Computed values

GaAl5Sb6 (space group P3m1) by DFT (PBEsol) -> mass per unit volume 4.429 g/cc, mean nearest-neighbour (NN) spacing 2.665 angstrom, a-axis lattice constant 4.359 angstrom, cell parameter along the c axis 21.31 angstrom, mean Sb-site bond distance (CN = 4) 2.667 angstrom
NiCo3Si8 (space group Cmmm) by SevenNet-0 (machine-learned potential) -> ΔHf -0.46 eV atom⁻¹
GaBP2 (space group P3m1), +1.6% biaxial strain in the (0001) plane by DFT (PBEsol) -> average electron effective mass 0.33 m0
ordered Sn1.5Ge1.5N4 (space group Pm), +1.5% biaxial strain in the (100) plane by DFT (PBE) -> strain energy 3.423 meV atom⁻¹, mean biaxial stress (tension positive) 2.793 GPa
Sb2Se2Te, sheet by DFT-LDA -> calculated smallest direct gap 1.002 eV
ScBi2RuO6 (space group R3) by SevenNet-0 (machine-learned potential) -> elastic modulus C44 43.06 GPa, Poisson's ratio (Voigt–Reuss–Hill average) 0.323, polycrystalline longitudinal sound velocity 4.069 km/s, isotropic aggregate VS 2.080 km/s, Debye temperature from elastic constants 292.2 K
CdHgZnSe3 (space group Imm2), -1.5% uniaxial strain along [100] by DFT (PBE) -> strain energy 1.083 meV atom⁻¹, σ (uniaxial, tension positive) -0.695 GPa
tetragonal Ru2Si3 by r2SCAN+rVV10 (remark: doubtful: it includes the strain energy of another functional's geometry) -> ΔHf -0.59 eV atom⁻¹
ordered TaSe1.75S0.25 (space group Cm) by PBE+D3(BJ) -> near-Fermi-level density of states (DOS, window half-width ≈ 0.4 eV) 0.627 states/eV per atom
Ba3Ti3O8 (space group C2/m), +2% uniaxial strain along [100], other dimensions held by DFT (PBE) -> mean nearest-neighbour (NN) spacing 2.160 angstrom, minimum first-shell coordination distance d_min of O 1.901 angstrom, maximum distance from O to its first-shell neighbors 2.083 angstrom
ordered Zr1.5Ti1.5InC (space group P-4m2) by DFT-LDA -> near-Fermi-level density of states (DOS, window half-width ≈ 0.2 eV) 0.632 states/eV per atom
ordered PbS0.4Se0.2Te0.4 (space group I4mm) by DFT (PBEsol) (remark: doubtful: it includes the strain energy of another functional's geometry) -> ΔHf -0.41 eV atom⁻¹
GeC (space group P63/mmc), started as P63/mmc by r2SCAN+D3(BJ) -> mean atomic volume 17.8 Å^3/atom
LuBiAl2O6 (space group R3), -2.4% biaxial strain in the (0001) plane by mBJ -> average electron effective mass 0.51 m0
Hf2Ti2VN5 (space group I4/mmm), +1% biaxial strain in the (001) plane by DFT (PBEsol) -> strain component in the direction normal to (001) -0.398 %
ordered CsSnBr1.5I1.5 (space group Pmmm) by MACE-MPA-0+D3(BJ) (machine-learned potential) -> mean atomic volume 43.3 Å^3/atom
HfZrCN (space group P-6m2) by AM05 -> calculated band-gap energy 0.00 eV
SnGeO4 (space group Cmmm), +1.5% uniaxial strain along [010], other dimensions held by PET-MAD-S 1.6 (machine-learned potential) -> lowest optical-branch frequency at the BZ center (negative for an imaginary mode) 140.4 cm^-1
WNb3Se7Te (space group P3m1), -0.75% biaxial strain in the (0001) plane by PBE+D3(BJ) (remark: doubtful) -> near-Fermi-level density of states (DOS, window half-width ≈ 0.4 eV) 0.599 states/eV per atom
Sb3As (space group R-3m), +3% biaxial strain in the (0001) plane, other dimensions held by PET-OMAD-S (machine-learned potential) -> strain energy 16.65 meV atom⁻¹, mean biaxial stress (tension positive) 3.016 GPa
Co2NiSi6 (space group Immm) by DFT-LDA -> near-Fermi-level density of states (DOS, window half-width ≈ 0.2 eV) 0.209 states/eV per atom
Al2O3 (space group P-4m2) by HSEsol -> calculated smallest direct gap 1.749 eV; vs measured: Al2O3 (hR10, R-3c): band gap 8.7 eV (ceramic, >99% purity)
AuBiO2 (space group P3m1) by PBE+D3(BJ) (remark: doubtful) -> a-axis lattice constant 4.009 angstrom
FePI (space group Pmn2_1), -1% uniaxial strain along [010] by DFT (PBEsol) -> a-axis lattice constant 3.557 angstrom, cell parameter along the c axis 5.866 angstrom, mass per unit volume 6.731 g/cc, mean nearest-neighbour (NN) spacing 2.350 angstrom, mean strain normal to the load axis 0.253 %
VO2(R), at 5 GPa by r2SCAN meta-GGA -> relative volume variation -1.817 %
CdMnSe2 (space group R-3m), +1.2% biaxial strain in the (0001) plane by DFT (PBEsol) -> near-Fermi-level density of states (DOS, window half-width ≈ 0.4 eV) 0.178 states/eV per atom, highest spin moment of any atom 4.206 Bohr magnetons, strain energy 1.624 meV atom⁻¹, mean biaxial stress (tension positive) 1.182 GPa
WVS2Te2 (space group P3m1) by DFT-LDA -> net spin moment 0.11 Bohr magnetons per atom
InAlO3 (space group R32), -2.4% biaxial strain in the (10-10) plane by DFT (PBE) -> cell parameter along the c axis 13.44 angstrom, mass per unit volume 5.942 g/cc, mean nearest-neighbour (NN) spacing 1.960 angstrom, minimum first-shell coordination distance d_min of Al 1.897 angstrom, maximum distance from Al to its first-shell neighbors 2.008 angstrom, strain component in the direction normal to (10-10) 2.099 %
cubic ZrN by AM05 -> near-Fermi-level density of states (DOS, window half-width ≈ 0.2 eV) 0.324 states/eV per atom, mean carrier speed at the Fermi energy 10.42 10⁵ m/s
InLiO (space group P-42m) by r2SCAN meta-GGA -> mean atomic volume 16.4 Å^3/atom
TlSe (space group F-43m) by DFT-LDA -> near-Fermi-level density of states (DOS, window half-width ≈ 0.2 eV) 0.587 states/eV per atom, mean carrier speed at the Fermi energy 4.801 10⁵ m/s, structural energy difference relative to the I4/mcm form 194.1 meV atom⁻¹
Ti3VWC5 (space group R3m) by GFN1-xTB (tight binding) (remark: without LO-TO splitting) -> highest optical phonon frequency at Γ 646 cm^-1